Simulation summary

ScCrTeO₆ (P3̄1c), (0001) facet; r²SCAN; IP 6.77 eV
Ba₂Ta₂O₇ (Cmcm), (010) facet; r²SCAN; IP 7.08 eV